First-principles data

MoNiSi (Imma, No. 74)
functional: optB86b-vdW
remark: doubtful: it includes the strain energy of another functional's geometry
energy of formation: -0.46 eV/atom

MoPd$_{3}$ (P6$_{3}$/mmc, No. 194)
functional: HSE
lowest optical phonon at the zone centre (negative if imaginary): 93.17 cm⁻¹

Hg$_{4}$STe$_{3}$ (R3m, No. 160), on the lattice of Cd4STe3
functional: r²SCAN
remark: without LO-TO splitting
top optical phonon: 240 cm-1

HfPtS$_{6}$Zr (P3m1, No. 156), +2.25% biaxial strain in the (0001) plane
functional: mBEEF
computed band gap: 1.01 eV

Cd2Zn3Se4Te (Imm2)
functional: r²SCAN
density: 5.479 g/cm³
mean distance to the nearest neighbour: 2.544 Å
lattice constant a: 4.177 Å
lattice constant b: 4.198 Å
lattice constant c: 29.88 Å
mean distance from the Cd site to its 4 nearest neighbours: 2.679 Å

HfHgTi (P4/nmm, No. 129), on the lattice of HfTiAg
functional: PET-OMAD-S (machine-learned potential)
remark: without LO-TO splitting
top optical phonon: 263 cm-1

BaSn$_{2}$SrZn$_{2}$ (P$\bar{3}$m1, No. 164)
functional: LDA
volume: 27.6 Å³/atom

CuHf$_{2}$Ir (Fm$\bar{3}$m, No. 225), on the lattice of Hf2FeCu
functional: HSE
remark: without LO-TO splitting
top optical phonon: 155 cm-1

CdPbSnTe$_{3}$ (P3m1, No. 156)
functional: GGA-PBEsol
elastic constant C33: 65.35 GPa
elastic constant C44: 24.23 GPa
Poisson's ratio (Hill average): 0.322
longitudinal speed of sound in a polycrystal: 3.172 km/s
transverse speed of sound in a polycrystal: 1.624 km/s
elastic Debye temperature: 173.5 K

CdMg$_{4}$O$_{5}$ (I$\bar{4}$m2, No. 119)
functional: LDA
volume: 12.5 Å³/atom

CoGe$_{4}$Ni (R$\bar{3}$m, No. 166), at 7.5 GPa
functional: MACE-MPA-0 (machine-learned potential)
volume: 14.7 Å³/atom

NaLiAl2Te4 (I-4)
functional: r²SCAN+D3(BJ)
static permittivity: 7.6

CuLiSb$_{2}$Sr$_{2}$ (P$\bar{6}$m2, No. 187), on the lattice of LiSr2CuAs2
functional: TPSSh
computed band gap: 0.51 eV

Cu$_{2}$FeGa$_{4}$ (I4/mmm, No. 139), -1% biaxial strain in the (100) plane
functional: MACE-MPA-0 (machine-learned potential)
remark: without LO-TO splitting
top optical phonon: 258 cm-1

Al$_{2}$As$_{3}$B$_{4}$P$_{3}$ (Cm, No. 8)
functional: HISS
computed band gap: 0.97 eV

AgPt$_{3}$Sb$_{4}$Yb$_{4}$ (P$\bar{4}$3m, No. 215)
functional: GGA-PBEsol
energy of formation: -0.89 eV/atom

AgCuIn2S4 (I-42m)
functional: SevenNet-l3i5 (machine-learned potential)
shear modulus (Hill average): 18.34 GPa
Young's modulus (Hill average): 49.81 GPa
elastic constant C11: 74.47 GPa
elastic constant C12: 53.33 GPa
elastic constant C13: 49.73 GPa
elastic constant C33: 71.50 GPa

GaRuZn (Cmcm, No. 63)
functional: r²SCAN
phonon-limited resistivity at 300 K: 40.1 μΩ cm

L12 CuPd$_{3}$
functional: GGA-PBEsol
density of states within about 0.4 eV of the Fermi level: 0.986 states/eV per atom

F$_{6}$GaV (R$\bar{3}$, No. 148), +1.5% biaxial strain in the (0001) plane
functional: LDA+U
largest spin moment on one atom: 1.844 μB

H$_{4}$KPd$_{2}$Rb$_{3}$ (Amm2, No. 38), -0.8% uniaxial strain along [010]
functional: r²SCAN
remark: without LO-TO splitting
top optical phonon: 1678 cm-1

SeTe$_{7}$W$_{4}$ (Cm, No. 8)
functional: HSE12s
computed smallest direct gap: 1.181 eV

B$_{6}$MgNb$_{2}$ (P6/mmm, No. 191)
functional: LDA
volume: 8.9 Å³/atom

In$_{2}$N$_{4}$ScY (I4/mmm, No. 139), at 8 GPa
functional: DSH+SOC
computed smallest direct gap: 1.582 eV